Computed values

compound; space group; system; theory; remark; result
amorphous SiO2 surface with an OH density of 4.1 nm⁻²; -; reaction WCl5 → WCl4* + Cl*, A = 1.45 nm², P = 10 Pa; transition-state theory on r²SCAN+rVV10; "this method missed its lab check on sticking probabilities; one patch of a glass that a learned potential made; the slab has a lower form; with estimated vibrations"; "log10(ν / s⁻¹) of the reaction out of the adsorbed state at 250 °C 13.6; base-10 logarithm of the unimolecular rate constant from the adsorbed state in s⁻¹ at 250 °C -15.6"
pristine Ru(0001) after an uptake of 1.3 H atoms nm⁻²; -; recoil ejection of H from the surface, individual trajectory of hydrogen recoiling perpendicularly outward from the very top of the slab, initial kinetic energy 3.067 eV, 3 H–Ru bonds to the surface, 0 K, 0.76 nm² cell; r²SCAN molecular dynamics; -; "normal kinetic energy of the H atom at 2.29 fs 2.52 eV; normal kinetic energy of the H atom at 5 fs 1.49 eV; normal kinetic energy of the H atom at 8.83 fs 0.62 eV; normal kinetic energy of the H atom at 13.66 fs 0.30 eV; normal kinetic energy of the H atom at 22.12 fs 0.14 eV"
gas-phase dissociative ionization e⁻ + MoCp(OH) → MoCp + OH⁺ + 2 e⁻; -; -; PBE0-D3(BJ)//ωB97X-D3(BJ); not checked against measurements; minimum energy thermochemically required for the reaction at 0 K 18.18 eV
bare m-HfO2(001) + 17.1 HF(ads)/nm² in a rearranged geometry; -; 1.05 nm^2 surface supercell; r²SCAN+rVV10; a rebuilt layer, which a real surface needn't reach; "mean Bader charge on the unmodified surface, lifted O bonded to 2 added H -1.27 e; post-modification mean Bader charge, lifted surface O bonded to 2 added H -1.23 e; mean intact O–Hf back-bond length prior to modification for a raised surface O atom that binds 2 added H 1.949 Å; average post-modification O–Hf bond distance over the unbroken backbonds of lifted surface O coordinated to 2 added H 2.300 Å"
am-InGaZnO4; -; "O atom (bonded to 2 In and 2 Zn; 2.58 Å from the defect) at interstitial H (charge -1; as H on metal; nearest metals Ga at 1.8 Å, In at 2.0 Å, Zn at 2.3 Å, Ga at 2.9 Å and In at 3.2 Å)"; HSE06 on r²SCAN geometries; "such values missed their lab check; a learned potential made the glass; usually not the lowest form at this charge; includes a lasting rearrangement of the glass"; C_Q (e²qQ/h) of ¹⁷O 1.05 MHz
Cu (copper); No. 225; atomic Se_ads on the (111) face, stepped (557) face without reconstruction, close-packed A ledges with square microfacets, 12.4 Å terrace width, one Se adatom per 7.6 Å of ledge, sitting in an hcp hollow halfway across the terrace and binding 3 terrace Cu atoms; RPBE on rescaled PBEsol geometries; not checked against measurements; relative energy ΔE with respect to the most favorable terrace site 0.09 eV
Si (silicon); -; C_Si defect, neutral charge state; PBEsol (partly with r²SCAN force constants) + T-matrix and Boltzmann transport; the same calculation in r2SCAN missed its lab check; "lattice thermal conductivity (LTC) with 1 × 10^17 defects/cm^3 at T = 300 K 131 W m⁻¹ K⁻¹; phonon thermal conductivity at 300 K and a defect density of 1 × 10¹⁸ cm⁻³ 131 W m⁻¹ K⁻¹; phononic thermal conductivity at 300 K with 1 × 10¹⁹ defects per cubic centimetre 126 W m⁻¹ K⁻¹; phonon thermal conductivity at 300 K and a defect density of 1 × 10²⁰ cm⁻³ 99.5 W m⁻¹ K⁻¹; phononic thermal conductivity at 300 K with 1 × 10²¹ defects per cubic centimetre 57.0 W m⁻¹ K⁻¹"
the reaction TiBr4* + AlH3* → AlH3Br* + TiBr3* on Al-terminated γ-TiAl(110); -; -; harmonic transition-state theory on optB88-vdW//rev-vdW-DF2; "the same calculation in rev-vdW-DF2 missed its lab check on barriers; a lower path, on which other bonds change too, may exist"; "log10 of the forward reaction rate per site in s⁻¹ at unit coverages and 200 °C 2.9; log10 of the forward reaction rate per site in s⁻¹ at unit coverages and 300 °C 4.7; log10 of the forward reaction rate per site in s⁻¹ at unit coverages and 400 °C 6.0"
Mo(321): cyclo[CH2CH2CH2CH2CH2]* → cyclo[CH2CH2CH2CH2CH]* + H*; -; -; RPBE//rev-vdW-DF2; not checked against measurements; energy change of the surface reaction, each species adsorbed on its own -0.86 eV
the gas-phase reaction Al(C2H5)Br2 → AlHBr2 + C2H4; -; -; RPBE//PBE0-D3(BJ); the same calculation in ωB97M-V missed its lab check; ΔH_rxn at 298 K 107.8 kJ/mol
amorphous TiO2; -; reaction Ti-O + NH3 → Ti-NH2 + H-O of one molecule with one Ti-O bond, at one 1.79 Å bond picked for a low product, with the attacked Ti bonded to 5 O, and the leaving O to 2 Ti at an angle of 138° to the bond; r²SCAN+rVV10; "this method missed its lab check on reaction energies; a learned potential made the glass; other bonds change too; the search is unsure in glasses with a metal; the attacked bond doesn't fully break"; reaction energy ΔE referenced to the isolated molecule and the bare glass, negative if favorable -0.34 eV
bare C54-TiSi2(001); -; "C atom (in C3H9Pt; bonded to 3 H and Pt) of reacted Pt(MeCp)Me3 (split into C3H9Pt (on Si and Ti) and C6H7 (on Ti)), coverage 0.64 per nm²"; RPBE ΔSCF on r²SCAN+rVV10 geometries; "its lab check passed, but had no case like this; the thin slab distorts; the surface is metastable, as it has a lower form; other products may be lower"; C 1s binding energy (referenced to the Fermi level, calibrated to one measured line) 283.79 eV
amorphous SiO2 layer between (110)-oriented molybdenum electrodes with an additional 1.8 oxygen atoms per square nanometre; -; "O atom (bonded to 1 Si at 1.64 Å and 2 Mo at 2.15 to 2.16 Å; 1.6 Å into the amorphous SiO2 from the electrode's outer plane) in a stack"; LAK ΔSCF on r²SCAN geometries; "atoms' shifts narrowly missed their lab check; one small model of the interface; the stack has a lower, rebuilt form; the shift's zero is unsure by a few tenths of an eV"; O 1s CLS vs. mean BE in a-SiO2 at 3–5.5 Å from the metal -1.37 eV
AlAs (aluminum arsenide); -; Ir_Al defect; r²SCAN; -; "nearest-neighbor Ir-As distance (charge state +2) 2.40 Å; off-center displacement of Ir (charge state +2) 0.06 Å; nearest-neighbor Ir-As distance (charge state +1) 2.40 Å; off-center displacement of Ir (charge state +1) 0.05 Å"
gaseous SF2; -; -; PBE0-D3(BJ); -; "distance from the central S to the ligand F atom 1.592 Å; q_IAO of the central S 0.86 e; net Bader charge on the S center 1.32 e"
gaseous BeMe2; -; name: dimethylberyllium; ωB97X-D3(BJ); -; "Be partial atomic charge (Hirshfeld) 0.41 e; Hirshfeld charge on each CH3 ligand -0.20 e"
surface-hydroxylated (0001) α-Al2O3 (areal density of bridging OH = 15.3 nm⁻²); -; "surface O atom (bonded to 2 Al, and to Hf of the adsorbate; accepting an H bond from O; level with the adsorbate-free surface's top heavy atom) beside the adsorbed product of the step O-H* + HfI4 → O-HfI3* + HI, 0.73 nm⁻² coverage"; r²SCAN ΔSCF on r²SCAN+rVV10 geometries; "its lab check passed, but had no case like this; the product may have lower forms"; "O 1s core ionization energy (relative to the vacuum level of the surface with no adsorbate, calibrated using one experimental peak) 534.13 eV; O 1s core-level shift with respect to the substrate line -0.12 eV; ΔBE_initial(O 1s) vs. substrate peak 0.28 eV; core-hole screening contribution to the O 1s BE shift relative to the substrate signal -0.40 eV"